At the transition-state theory on optB88-vdW//r²SCAN+rVV10 (no better than guessing on published processes) level, the initial uptake of bis(2,4-dimethylpentadienyl)ruthenium with no inhibitor on bare Ru(0001) versus amorphous Al2O3 with 7.2 OH per nm² (precursor at 10 Pa) (remark: r2SCAN+rVV10 missed its lab check on sticking probabilities; first steps on ideal surfaces, not a film's selectivity; one patch of a glass that a learned potential made; the limits are for a further step that takes 1 s or no time; the slab has a lower form; this approach missed its lab check on selectivity; uptake on Al2O3 may be too low; uptake on Ru(0001) may be too high) shows a lower limit of log10 of the uptake rate on Ru(0001) over that on Al2O3 (150 °C) of 0.0 and a upper limit of log10 of the uptake rate on Ru(0001) over that on Al2O3 (150 °C) of 5.7.